When the reaction [C4H9O3P]H* + Mo(NtBu)2(NMe2)2 → [C4H9O3P]Mo(NtBu)2(NMe2)* + HNMe2 (Mo(NtBu)2(NMe2)2 = bis(tert-butylimido)bis(dimethylamido)molybdenum) at a full inhibitor layer of butylphosphonic acid (bound by BuPO3H2 → PC4H10O3* + ½ H2; 5.6 per nm²) on bare (100) face of TiN (1.78 nm² slab cell, gas phase at 10 Pa) is calculated with transition-state theory on r2SCAN+rVV10 (remark: not checked against measurements; from a constrained structure, not a true saddle; its electronic state is in doubt; the final products' energy is unknown; with estimated vibrations), the log₁₀ of the net reaction rate per surface site (s⁻¹) at 150 °C, side reactions ignored is -108.8, the log₁₀ of the net reaction rate per surface site (s⁻¹) at 250 °C, side reactions ignored is -89.4 and the log₁₀ of the net reaction rate per surface site (s⁻¹) at 350 °C, side reactions ignored is -76.2. We ran transition-state theory on ωB97M-V//r2SCAN+rVV10 on the reaction O-[C4H12NSi]* + Zr(NMe2)4 → O-Zr(NMe2)3* + [C4H12NSi]NMe2 (Zr(NMe2)4 = tetrakis(dimethylamido)zirconium) at a full inhibitor layer of bis(dimethylamino)dimethylsilane (bound by SiMe2(NMe2)2 + H* → SiC4H12N* + C2H7N; 2.1 per nm²), less one molecule per cell, on amorphous SiO$_2$ surface with an OH density of 4.1 nm⁻² (1.45 nm² slab cell, gas phase at 10 Pa) (remark: not checked against measurements; one patch of a glass that a learned potential made; the reference layer relaxed to a lower form; the slab has a lower form; with estimated vibrations) and found that its log₁₀ of the net reaction rate per surface site (s⁻¹) at 150 °C, side reactions ignored is -11.1, its log₁₀ of the net reaction rate per surface site (s⁻¹) at 250 °C, side reactions ignored is -10.0 and its log₁₀ of the net reaction rate per surface site (s⁻¹) at 350 °C, side reactions ignored is -9.2. We ran transition-state theory on optB88-vdW//r2SCAN+rVV10 on the reaction C5H9O2* + H* → tBuCOOH at a full inhibitor layer of pivalic acid (bound by tBuCOOH + OH* → C5H9O2* + H2O; 3.3 per nm²) on amorphous HfO2 with 6.7 OH per nm² (1.19 nm² cell) (remark: r2SCAN+rVV10 missed its lab check on layers' densities and losses; from a constrained structure, not a true saddle; one patch of a glass that a learned potential made; with estimated vibrations) and found that its log₁₀ of the net reaction rate per surface site (s⁻¹) at 150 °C, side reactions ignored is -9.5, its log₁₀ of the net reaction rate per surface site (s⁻¹) at 250 °C, side reactions ignored is -4.1, its log₁₀ of the net reaction rate per surface site (s⁻¹) at 350 °C, side reactions ignored is -0.5 and its log₁₀ of the net reaction rate per surface site (s⁻¹) at 450 °C, side reactions ignored is 2.1. We ran transition-state theory on r2SCAN+rVV10 on the reaction MoOCl4 → MoCl4* + O* at a full inhibitor layer of acetylacetone (enol) (bound by Hacac → C5H7O2* + ½ H2; 3.3 per nm²) on clean (110) surface of molybdenum (1.54 nm² slab cell, gas phase at 10 Pa) (remark: not checked against measurements; each molecule is taken to wait as the bound ion; from a constrained structure, not a true saddle; other bonds change too; the adsorbed precursor is ionized, so this holds only at about one per cell; the inhibitors move aside, over an unknown barrier; the product can fall back, so it assumes a further step that takes 1 s; with estimated vibrations) and found that its log₁₀ of the net reaction rate per surface site (s⁻¹) at 250 °C, side reactions ignored is -5.7, its log₁₀ of the net reaction rate per surface site (s⁻¹) at 400 °C, side reactions ignored is -4.7 and its log₁₀ of the net reaction rate per surface site (s⁻¹) at 550 °C, side reactions ignored is -4.6. When the reaction O-H* + MoCl5 → O-MoCl4* + HCl at a full inhibitor layer of butanethiol (bound by BuSH + OH* → C4H9S* + H2O; 2.7 per nm²) on amorphous TiO2 with 4.1 OH per nm² (1.46 nm² cell, gas at 10 Pa) is calculated with transition-state theory on optB88-vdW//r2SCAN+rVV10 (remark: not checked against measurements; a lower path may exist; an unconfirmed saddle; one patch of a glass that a learned potential made; other bonds change too; with estimated vibrations), the log₁₀ of the net reaction rate per surface site (s⁻¹) at 250 °C, side reactions ignored is -1.7, the log₁₀ of the net reaction rate per surface site (s⁻¹) at 400 °C, side reactions ignored is -0.9 and the log₁₀ of the net reaction rate per surface site (s⁻¹) at 550 °C, side reactions ignored is -1.0. When the reaction O-H* + Ru(EtCp)2 → O-Ru(EtCp)* + EtCpH (Ru(EtCp)2 = bis(ethylcyclopentadienyl)ruthenium) at a full inhibitor layer of butanethiol (bound by BuSH + OH* → C4H9S* + H2O; 3.1 per nm²) on amorphous Ta$_2$O$_5$ surface with an OH density of 4.7 nm⁻² (1.27 nm² slab cell, gas phase at 10 Pa) is calculated with transition-state theory on optB88-vdW//r2SCAN+rVV10 (remark: not checked against measurements; from a constrained structure, not a true saddle; one patch of a glass that a learned potential made; the separated products may be too high; the slab has a lower form; with estimated vibrations), the log₁₀ of the net reaction rate per surface site (s⁻¹) at 150 °C, side reactions ignored is -7.4, the log₁₀ of the net reaction rate per surface site (s⁻¹) at 250 °C, side reactions ignored is -6.4 and the log₁₀ of the net reaction rate per surface site (s⁻¹) at 350 °C, side reactions ignored is -5.8. We ran transition-state theory on r2SCAN+rVV10 on the reaction MoCl5 → MoCl4* + Cl* at a full inhibitor layer of acetylacetone (enol) (bound by Hacac → C5H7O2* + ½ H2; 2.7 per nm²), less one molecule per cell, on clean (110) surface of tungsten (1.48 nm² slab cell, gas phase at 10 Pa) (remark: not checked against measurements; from a constrained structure, not a true saddle; other bonds change too; the product can fall back, so it assumes a further step that takes 1 s; with estimated vibrations) and found that its log₁₀ of the net reaction rate per surface site (s⁻¹) at 250 °C, side reactions ignored is -0.9, its log₁₀ of the net reaction rate per surface site (s⁻¹) at 400 °C, side reactions ignored is -0.5 and its log₁₀ of the net reaction rate per surface site (s⁻¹) at 550 °C, side reactions ignored is -0.2. We ran transition-state theory on optB88-vdW//r2SCAN+rVV10 on the reaction O-H* + MoCp2H2 → O-MoH2(C5H5)* + CpH (MoCp2H2 = bis(cyclopentadienyl)dihydridomolybdenum) at a full inhibitor layer of aniline (bound by aniline + OH* → C6H6N* + H2O; 4.5 per nm²) on amorphous Al$_2$O$_3$ surface with an OH density of 7.2 nm⁻² (1.11 nm² slab cell, gas phase at 10 Pa) (remark: not checked against measurements; from a constrained structure, not a true saddle; one patch of a glass that a learned potential made; the final products' energy is unknown; the slab has a lower form; with estimated vibrations) and found that its log₁₀ of the net reaction rate per surface site (s⁻¹) at 150 °C, side reactions ignored is -86.8, its log₁₀ of the net reaction rate per surface site (s⁻¹) at 250 °C, side reactions ignored is -70.4 and its log₁₀ of the net reaction rate per surface site (s⁻¹) at 350 °C, side reactions ignored is -59.2. When the reaction O-[C4H12NSi]* + HfCl4 → O-HfCl3* + [C4H12NSi]Cl at a full inhibitor layer of bis(dimethylamino)dimethylsilane (bound by SiMe2(NMe2)2 + H* → SiC4H12N* + C2H7N; 1.4 per nm²) on native copper oxide modeled as Cu$_2$O(100) with 5.6 bridging OH nm⁻² (1.43 nm² slab cell, gas phase at 10 Pa) is calculated with transition-state theory on rev-vdW-DF2//r2SCAN+rVV10 (remark: not checked against measurements; with estimated vibrations), the log₁₀ of the net reaction rate per surface site (s⁻¹) at 150 °C, side reactions ignored is -10.2, the log₁₀ of the net reaction rate per surface site (s⁻¹) at 250 °C, side reactions ignored is -7.4 and the log₁₀ of the net reaction rate per surface site (s⁻¹) at 350 °C, side reactions ignored is -6.3. When the reaction Ge-H* + aniline → Ge-NHPh* + H2 on Si0.5Ge0.5(100), with OH on each dimer's Si and H on its Ge, on alternate sides of the row (1.22 nm² slab cell, gas phase at 10 Pa) is calculated with transition-state theory on rev-vdW-DF2//r2SCAN+rVV10 (remark: this method missed its lab check on sticking probabilities; one random arrangement of the alloy; with estimated vibrations), the log₁₀ of the net reaction rate per surface site (s⁻¹) at 150 °C, side reactions ignored is -12.8, the log₁₀ of the net reaction rate per surface site (s⁻¹) at 250 °C, side reactions ignored is -10.6, the log₁₀ of the net reaction rate per surface site (s⁻¹) at 350 °C, side reactions ignored is -9.1 and the log₁₀ of the net reaction rate per surface site (s⁻¹) at 450 °C, side reactions ignored is -8.1. We ran transition-state theory on optB88-vdW//r2SCAN+rVV10 on the reaction [S]* + Hf(NMe2)4 → NMe2* + [S]Hf(NMe2)3* (Hf(NMe2)4 = tetrakis(dimethylamido)hafnium) at a full inhibitor layer of benzenethiol (bound by PhSH → C6H5* + S* + ½ H2; 1.9 per nm²) on clean (0001) surface of ruthenium (1.57 nm² slab cell, gas phase at 10 Pa) (remark: not checked against measurements; from a constrained structure, not a true saddle; the product can fall back, so it assumes a further step that takes 1 s; with estimated vibrations) and found that its log₁₀ of the net reaction rate per surface site (s⁻¹) at 150 °C, side reactions ignored is -23.3, its log₁₀ of the net reaction rate per surface site (s⁻¹) at 250 °C, side reactions ignored is -22.7 and its log₁₀ of the net reaction rate per surface site (s⁻¹) at 350 °C, side reactions ignored is -22.2. When the reaction RuCpEt(CO)2 → Ru(C5H5)Et(CO)* + CO (RuCpEt(CO)2 = dicarbonyl(cyclopentadienyl)(ethyl)ruthenium) at a full inhibitor layer of acetylacetone (enol) (bound by Hacac + NH2* → C5H7O2* + NH3; 3.4 per nm²), less one molecule per cell, on NH$_2$/NH-terminated amorphous Si$_3$N$_4$ (4.3 NH$_2$/nm², 4.3 NH/nm²) (1.16 nm² slab cell, gas phase at 10 Pa) is calculated with transition-state theory on ωB97M-V//r2SCAN+rVV10 (remark: not checked against measurements; a higher saddle may lie on the way; its edge-sharing tetrahedra may be unusually reactive; no saddle was found; one patch of a glass that a learned potential made; the products lie above the transition state; the slab has a lower form; with estimated vibrations), the log₁₀ of the net reaction rate per surface site (s⁻¹) at 150 °C, side reactions ignored is -21.5, the log₁₀ of the net reaction rate per surface site (s⁻¹) at 250 °C, side reactions ignored is -17.8 and the log₁₀ of the net reaction rate per surface site (s⁻¹) at 350 °C, side reactions ignored is -15.3. When the reaction Hf(NMe2)4 → Hf(NMe2)3* + NMe2* (Hf(NMe2)4 = tetrakis(dimethylamido)hafnium) at a full inhibitor layer of aniline (bound by aniline → C6H6N* + ½ H2; 2.0 per nm²), less one molecule per cell, on clean (0001) surface of cobalt (1.47 nm² slab cell, gas phase at 10 Pa) is calculated with transition-state theory on rev-vdW-DF2//r2SCAN+rVV10 (remark: not checked against measurements; from a constrained structure, not a true saddle; the product can fall back, so it assumes a further step that takes 1 s; the top may be a constrained point on the way into the layer; with estimated vibrations), the log₁₀ of the net reaction rate per surface site (s⁻¹) at 150 °C, side reactions ignored is -0.4, the log₁₀ of the net reaction rate per surface site (s⁻¹) at 250 °C, side reactions ignored is -3.9 and the log₁₀ of the net reaction rate per surface site (s⁻¹) at 350 °C, side reactions ignored is -6.2. When the reaction NH2* + BuSH → SBu* + NH3 (BuSH = butanethiol) on AlN(0001) surface terminated by NH$_2$ on three quarters of the top Al and by NH$_3$ on the remaining quarter (1.00 nm² slab cell, gas phase at 10 Pa) is calculated with transition-state theory on HSE06-D3(BJ)//r2SCAN+rVV10 (remark: r2SCAN+rVV10 missed its lab check on sticking probabilities; the polar slab has an unscreened field; the saddle may be that of another motion), the log₁₀ of the net reaction rate per surface site (s⁻¹) at 150 °C, side reactions ignored is -18.6, the log₁₀ of the net reaction rate per surface site (s⁻¹) at 250 °C, side reactions ignored is -15.0, the log₁₀ of the net reaction rate per surface site (s⁻¹) at 350 °C, side reactions ignored is -12.6 and the log₁₀ of the net reaction rate per surface site (s⁻¹) at 450 °C, side reactions ignored is -10.8. When the reaction CoCp2 → C10H9Co* + H* (by C-H scission; CoCp2 = bis(cyclopentadienyl)cobalt) at a full inhibitor layer of acetic acid (bound by AcOH → C2H3O2* + ½ H2; 6.7 per nm²), less one molecule per cell, on clean (111) surface of copper (1.48 nm² slab cell, gas phase at 10 Pa) is calculated with transition-state theory on r2SCAN+rVV10 (remark: not checked against measurements; assumes that the H is carried off; the inhibitors move aside, over an unknown barrier; with estimated vibrations), the log₁₀ of the net reaction rate per surface site (s⁻¹) at 150 °C, side reactions ignored is -13.9, the log₁₀ of the net reaction rate per surface site (s⁻¹) at 250 °C, side reactions ignored is -11.5 and the log₁₀ of the net reaction rate per surface site (s⁻¹) at 350 °C, side reactions ignored is -9.8. We ran transition-state theory on HSE06-D3(BJ)//r2SCAN+rVV10 on the reaction N-H* + PCl3 → N-PCl2* + HCl on amorphous Si$_2$N$_2$O surface model with NH$_2$, OH and NH groups at respective areal densities of 1.7, 3.4 and 3.4 nm⁻² (1.18 nm² slab cell, gas phase at 10 Pa) (remark: r2SCAN+rVV10 missed its lab check on sticking probabilities; its edge-sharing tetrahedra may be unusually reactive; one patch of a glass that a learned potential made; the adsorbed by-product has given its proton to another atom; the saddle covers only part of the step; the slab has a lower form) and found that its log₁₀ of the net reaction rate per surface site (s⁻¹) at 150 °C, side reactions ignored is -6.6, its log₁₀ of the net reaction rate per surface site (s⁻¹) at 250 °C, side reactions ignored is -5.6, its log₁₀ of the net reaction rate per surface site (s⁻¹) at 350 °C, side reactions ignored is -4.8 and its log₁₀ of the net reaction rate per surface site (s⁻¹) at 450 °C, side reactions ignored is -4.3. We ran transition-state theory on ωB97M-V//r2SCAN+rVV10 on the reaction OH* + BuSH → SBu* + H2O (BuSH = butanethiol) on Si(100)-2×1 fully covered by H–Si–Si–OH dimers with the same orientation along the row (1.18 nm² slab cell, gas phase at 10 Pa) (remark: r2SCAN+rVV10 missed its lab check on sticking probabilities) and found that its log₁₀ of the net reaction rate per surface site (s⁻¹) at 150 °C, side reactions ignored is -8.8, its log₁₀ of the net reaction rate per surface site (s⁻¹) at 250 °C, side reactions ignored is -7.5, its log₁₀ of the net reaction rate per surface site (s⁻¹) at 350 °C, side reactions ignored is -6.5 and its log₁₀ of the net reaction rate per surface site (s⁻¹) at 450 °C, side reactions ignored is -5.9. We ran transition-state theory on HSE06-D3(BJ)//r2SCAN+rVV10 on the reaction Ru(tmm)(CO)3 → Ru(tmm)(CO)2* + CO (Ru(tmm)(CO)3 = tricarbonyl(trimethylenemethane)ruthenium) at a full inhibitor layer of (dimethylamino)trimethylsilane (bound by SiMe3(NMe2) + H* → SiC3H9* + C2H7N; 2.7 per nm²) on amorphous MoO$_3$ with 4.1 × 10¹⁴ OH/cm² (model of Mo native oxide) (1.46 nm² slab cell, gas phase at 10 Pa) (remark: not checked against measurements; one patch of a glass that a learned potential made; with estimated vibrations) and found that its log₁₀ of the net reaction rate per surface site (s⁻¹) at 150 °C, side reactions ignored is -18.6, its log₁₀ of the net reaction rate per surface site (s⁻¹) at 250 °C, side reactions ignored is -15.1 and its log₁₀ of the net reaction rate per surface site (s⁻¹) at 350 °C, side reactions ignored is -12.7. We ran transition-state theory on r2SCAN+rVV10 on the reaction MoCl5 → MoCl4* + Cl* at a full inhibitor layer of acetic acid (bound by AcOH + OH* → C2H3O2* + H2O; 5.7 per nm²), less one molecule per cell, on wurtzite-type CoO(0001) surface with a bridging OH coverage of 5.7 nm⁻² (model of the native oxide of Co) (1.40 nm² slab cell, gas phase at 10 Pa) (remark: not checked against measurements; from a constrained structure, not a true saddle; in the adsorbed product the ligand only bridges to the surface; its electronic state is in doubt; other bonds change too; the rate leaves out the wait in a deeper state, so may be far too fast; the top may be a constrained point on the way into the layer; with estimated vibrations) and found that its log₁₀ of the net reaction rate per surface site (s⁻¹) at 250 °C, side reactions ignored is 4.1, its log₁₀ of the net reaction rate per surface site (s⁻¹) at 400 °C, side reactions ignored is 4.1 and its log₁₀ of the net reaction rate per surface site (s⁻¹) at 550 °C, side reactions ignored is 4.0. When the reaction [C2H3O2]* + Ru(tmm)(CO)3 → [C2H3O2]Ru(tmm)(CO)2* + CO (Ru(tmm)(CO)3 = tricarbonyl(trimethylenemethane)ruthenium) at a full inhibitor layer of acetic acid (bound by AcOH + OH* → C2H3O2* + H2O; 4.5 per nm²) on m-ZrO$_2$(-111) hydroxylated with 4.5 bridging OH nm⁻² (1.33 nm² slab cell, gas phase at 10 Pa) is calculated with transition-state theory on ωB97M-V//r2SCAN+rVV10 (remark: not checked against measurements; with estimated vibrations), the log₁₀ of the net reaction rate per surface site (s⁻¹) at 150 °C, side reactions ignored is -14.2, the log₁₀ of the net reaction rate per surface site (s⁻¹) at 250 °C, side reactions ignored is -11.6 and the log₁₀ of the net reaction rate per surface site (s⁻¹) at 350 °C, side reactions ignored is -9.9. When the reaction Ru(tmm)(CO)3 → Ru(tmm)(CO)2* + CO* (Ru(tmm)(CO)3 = tricarbonyl(trimethylenemethane)ruthenium) at a full inhibitor layer of pyridine (bound by pyridine → C5H4N* + H*; 3.8 per nm²), less one molecule per cell, on clean TiSi$_2$(001) with the C54 structure (1.57 nm² slab cell, gas phase at 10 Pa) is calculated with transition-state theory on rev-vdW-DF2//r2SCAN+rVV10 (remark: not checked against measurements; from a constrained structure, not a true saddle; the slab has a lower form; the top may be a constrained point on the way into the layer; with estimated vibrations), the log₁₀ of the net reaction rate per surface site (s⁻¹) at 150 °C, side reactions ignored is -24.3, the log₁₀ of the net reaction rate per surface site (s⁻¹) at 250 °C, side reactions ignored is -20.1 and the log₁₀ of the net reaction rate per surface site (s⁻¹) at 350 °C, side reactions ignored is -17.2. We ran transition-state theory on optB88-vdW//r2SCAN+rVV10 on the reaction N-H* + HfCl4 → N-HfCl3* + HCl on θ-TaN(0001), with a full layer of NH in the places of the next N (0.89 nm² cell, gas at 10 Pa) (remark: r2SCAN+rVV10 missed its lab check on sticking probabilities; its electronic state is in doubt) and found that its log₁₀ of the net reaction rate per surface site (s⁻¹) at 150 °C, side reactions ignored is 4.2, its log₁₀ of the net reaction rate per surface site (s⁻¹) at 250 °C, side reactions ignored is 4.1, its log₁₀ of the net reaction rate per surface site (s⁻¹) at 350 °C, side reactions ignored is 4.1 and its log₁₀ of the net reaction rate per surface site (s⁻¹) at 450 °C, side reactions ignored is 4.0.